DFT results

When Hg3HfSe2F6 (P-3m1) is calculated with r²SCAN + spin-orbit coupling, the valence-band spin splitting Δv is 0.00 meV, the valence-band linear Rashba/Dresselhaus spin-splitting coefficient is 0.00 eV Å, the spin splitting of the conduction band is 0.00 meV and the linear spin-splitting coefficient of the conduction band is 0.00 eV Å. When rhombohedral C60 polymer (carbon) (R-3m, rhombohedral) is calculated with r²SCAN + spin-orbit coupling, the valence-band spin splitting Δv is 0.00 meV, the valence-band linear Rashba/Dresselhaus spin-splitting coefficient is 0.00 eV Å, the spin splitting of the conduction band is 0.00 meV and the linear spin-splitting coefficient of the conduction band is 0.00 eV Å. We ran r²SCAN + spin-orbit coupling on C2H13NO12Se2U (P-1, triclinic) and found that its valence-band spin splitting Δv is 0.00 meV, its valence-band linear Rashba/Dresselhaus spin-splitting coefficient is 0.00 eV Å, its spin splitting of the conduction band is 0.00 meV and its linear spin-splitting coefficient of the conduction band is 0.00 eV Å. When C8H6Br2O (P212121, orthorhombic) is calculated with r²SCAN + spin-orbit coupling, the valence-band spin splitting Δv is 8 meV, the valence-band linear Rashba/Dresselhaus spin-splitting coefficient is 0.05 eV Å and the spin splitting of the conduction band is 0.00 meV. We ran r²SCAN + spin-orbit coupling on NaTlZrCl6 (sodium thallium zirconium chloride) (P-31c, trigonal) and found that its valence-band spin splitting Δv is 0.00 meV, its valence-band linear Rashba/Dresselhaus spin-splitting coefficient is 0.00 eV Å, its spin splitting of the conduction band is 0.00 meV and its linear spin-splitting coefficient of the conduction band is 0.00 eV Å. When KPbPS4 (Pnma, orthorhombic) is calculated with r²SCAN + spin-orbit coupling, the valence-band spin splitting Δv is 0.00 meV, the valence-band linear Rashba/Dresselhaus spin-splitting coefficient is 0.00 eV Å, the spin splitting of the conduction band is 0.00 meV and the linear spin-splitting coefficient of the conduction band is 0.00 eV Å. We ran r²SCAN + spin-orbit coupling on SrS2 (strontium disulfide) (I4/mcm, tetragonal) and found that its valence-band spin splitting Δv is 0.00 meV, its valence-band linear Rashba/Dresselhaus spin-splitting coefficient is 0.00 eV Å, its spin splitting of the conduction band is 0.00 meV and its linear spin-splitting coefficient of the conduction band is 0.00 eV Å. We ran r²SCAN + spin-orbit coupling on CaGa2Te4 (calcium gallium telluride) (I-4, tetragonal) and found that its valence-band spin splitting Δv is 220 meV, its valence-band linear Rashba/Dresselhaus spin-splitting coefficient is 0.45 eV Å, its spin splitting of the conduction band is 4 meV and its linear spin-splitting coefficient of the conduction band is 0.14 eV Å. When cubic double perovskite barium zinc tungstate is calculated with r²SCAN + spin-orbit coupling, the valence-band spin splitting Δv is 0.00 meV, the valence-band linear Rashba/Dresselhaus spin-splitting coefficient is 0.00 eV Å, the spin splitting of the conduction band is 0.00 meV and the linear spin-splitting coefficient of the conduction band is 0.00 eV Å. We ran r²SCAN + spin-orbit coupling on C13H12Cl3N3Zn (P-1, triclinic) and found that its valence-band spin splitting Δv is 0.00 meV, its valence-band linear Rashba/Dresselhaus spin-splitting coefficient is 0.00 eV Å, its spin splitting of the conduction band is 0.00 meV and its linear spin-splitting coefficient of the conduction band is 0.00 eV Å. When C2H3N5O2 (P21/c, monoclinic) is calculated with r²SCAN + spin-orbit coupling, the valence-band spin splitting Δv is 0.00 meV, the valence-band linear Rashba/Dresselhaus spin-splitting coefficient is 0.00 eV Å, the spin splitting of the conduction band is 0.00 meV and the linear spin-splitting coefficient of the conduction band is 0.00 eV Å. We ran r²SCAN + spin-orbit coupling on C12H13ClN2O4 (P21, monoclinic) and found that its valence-band spin splitting Δv is 0.00 meV and its spin splitting of the conduction band is 0.00 meV. When CaSnF6 (R-3) is calculated with r²SCAN + spin-orbit coupling, the valence-band spin splitting Δv is 0.00 meV, the valence-band linear Rashba/Dresselhaus spin-splitting coefficient is 0.00 eV Å, the spin splitting of the conduction band is 0.00 meV and the linear spin-splitting coefficient of the conduction band is 0.00 eV Å. When C40H24S2 (P-1, triclinic) is calculated with r²SCAN + spin-orbit coupling, the valence-band spin splitting Δv is 0.00 meV, the valence-band linear Rashba/Dresselhaus spin-splitting coefficient is 0.00 eV Å, the spin splitting of the conduction band is 0.00 meV and the linear spin-splitting coefficient of the conduction band is 0.00 eV Å. We ran r²SCAN + spin-orbit coupling on C16H14Cl2N2O2 (P-1, triclinic) and found that its valence-band spin splitting Δv is 0.00 meV, its valence-band linear Rashba/Dresselhaus spin-splitting coefficient is 0.00 eV Å, its spin splitting of the conduction band is 0.00 meV and its linear spin-splitting coefficient of the conduction band is 0.00 eV Å. We ran r²SCAN + spin-orbit coupling on RbKGa2Cl8 (rubidium potassium gallium chloride) (R-3, rhombohedral) and found that its valence-band spin splitting Δv is 0.00 meV, its valence-band linear Rashba/Dresselhaus spin-splitting coefficient is 0.00 eV Å, its spin splitting of the conduction band is 0.00 meV and its linear spin-splitting coefficient of the conduction band is 0.00 eV Å. When C20H16O2 (P-1) is calculated with r²SCAN + spin-orbit coupling, the valence-band spin splitting Δv is 0.00 meV, the valence-band linear Rashba/Dresselhaus spin-splitting coefficient is 0.00 eV Å, the spin splitting of the conduction band is 0.00 meV and the linear spin-splitting coefficient of the conduction band is 0.00 eV Å. We ran r²SCAN + spin-orbit coupling on TlH2PO4 (thallium dihydrogen phosphate) (P-1, triclinic) and found that its valence-band spin splitting Δv is 0.00 meV, its valence-band linear Rashba/Dresselhaus spin-splitting coefficient is 0.00 eV Å, its spin splitting of the conduction band is 0.00 meV and its linear spin-splitting coefficient of the conduction band is 0.00 eV Å. We ran r²SCAN + spin-orbit coupling on Ba3SrPa2O9 (barium strontium protactinium oxide) (C2, monoclinic) and found that its valence-band spin splitting Δv is 38 meV, its valence-band linear Rashba/Dresselhaus spin-splitting coefficient is 0.28 eV Å and its spin splitting of the conduction band is 61 meV. When C10H12N2 (Cc, monoclinic) is calculated with r²SCAN + spin-orbit coupling, the valence-band spin splitting Δv is 0.00 meV and the spin splitting of the conduction band is 0.00 meV. We ran r²SCAN + spin-orbit coupling on CaYO(BO3) (Pnma, orthorhombic) and found that its valence-band spin splitting Δv is 0.00 meV, its valence-band linear Rashba/Dresselhaus spin-splitting coefficient is 0.00 eV Å, its spin splitting of the conduction band is 0.00 meV and its linear spin-splitting coefficient of the conduction band is 0.00 eV Å. We ran r²SCAN + spin-orbit coupling on Cs2PtBr2F4 (I4/mmm) and found that its valence-band spin splitting Δv is 0.00 meV, its valence-band linear Rashba/Dresselhaus spin-splitting coefficient is 0.00 eV Å, its spin splitting of the conduction band is 0.00 meV and its linear spin-splitting coefficient of the conduction band is 0.00 eV Å. When Pb4Zr3TiO12 (I4mm) is calculated with r²SCAN + spin-orbit coupling, the valence-band spin splitting Δv is 7 meV, the spin splitting of the conduction band is 12 meV and the linear spin-splitting coefficient of the conduction band is 0.37 eV Å. When Tl2Au2ThTe4 (thallium gold thorium telluride) (C2/m, monoclinic) is calculated with r²SCAN + spin-orbit coupling, the valence-band spin splitting Δv is 0.00 meV, the valence-band linear Rashba/Dresselhaus spin-splitting coefficient is 0.00 eV Å, the spin splitting of the conduction band is 0.00 meV and the linear spin-splitting coefficient of the conduction band is 0.00 eV Å. We ran r²SCAN + spin-orbit coupling on SrZnOS (strontium zinc oxysulfide) (P63mc, hexagonal) and found that its valence-band spin splitting Δv is 0.00 meV, its valence-band linear Rashba/Dresselhaus spin-splitting coefficient is 0.09 eV Å and its spin splitting of the conduction band is 0.00 meV. We ran r²SCAN + spin-orbit coupling on Al2SnBr8 (aluminum tin bromide) (C2/m, monoclinic) and found that its valence-band spin splitting Δv is 0.00 meV, its valence-band linear Rashba/Dresselhaus spin-splitting coefficient is 0.00 eV Å, its spin splitting of the conduction band is 0.00 meV and its linear spin-splitting coefficient of the conduction band is 0.00 eV Å. We ran r²SCAN + spin-orbit coupling on Sr2OClF (C2/m) and found that its valence-band spin splitting Δv is 0.00 meV, its valence-band linear Rashba/Dresselhaus spin-splitting coefficient is 0.00 eV Å, its spin splitting of the conduction band is 0.00 meV and its linear spin-splitting coefficient of the conduction band is 0.00 eV Å. When MgH4S2I2 (Cmm2, orthorhombic) is calculated with r²SCAN + spin-orbit coupling, the valence-band spin splitting Δv is 0.00 meV and the spin splitting of the conduction band is 9 meV. We ran r²SCAN + spin-orbit coupling on WMo2Se6 (tungsten molybdenum selenide) (P-6m2, hexagonal) and found that its valence-band spin splitting Δv is 0.00 meV and its spin splitting of the conduction band is 22 meV. When ThSe2Cl2 (C2/m) is calculated with r²SCAN + spin-orbit coupling, the valence-band spin splitting Δv is 0.00 meV, the valence-band linear Rashba/Dresselhaus spin-splitting coefficient is 0.00 eV Å, the spin splitting of the conduction band is 0.00 meV and the linear spin-splitting coefficient of the conduction band is 0.00 eV Å. When Mg3Si9B36C (R3m, rhombohedral) is calculated with r²SCAN + spin-orbit coupling, the valence-band spin splitting Δv is 0.00 meV and the spin splitting of the conduction band is 0.00 meV. When Tl2InGaCl6 (R-3) is calculated with r²SCAN + spin-orbit coupling, the valence-band spin splitting Δv is 0.00 meV, the valence-band linear Rashba/Dresselhaus spin-splitting coefficient is 0.00 eV Å, the spin splitting of the conduction band is 0.00 meV and the linear spin-splitting coefficient of the conduction band is 0.00 eV Å.